CdSnS2 [P6_3mc] by mBEEF => CBM effective mass 0.38 mₑ
Mo2SeTe3 [Cm], 2D form, 2 layers thick by rVV10 => CBM effective mass 0.75 mₑ
Tl4C2Se5S [P1] by mBEEF (remark: doubtful) => CBM effective mass 1.72 mₑ
LiLa2TaO6 [R-3] by mBEEF (remark: doubtful) => CBM effective mass 2.41 mₑ
Cd3ZnSTe2Se [Pm] by r2SCAN => CBM effective mass 0.09 mₑ
Mg2Hf3TiO10 [Cm] by PBEsol (remark: doubtful) => CBM effective mass 5.42 mₑ
WMoSSe3 [P2/m], 2D form, 2 layers thick by rVV10 (remark: doubtful) => CBM effective mass 0.69 mₑ
HfS2 [R-3m], 2D form, 3 layers thick by HSE12 => CBM effective mass 0.42 mₑ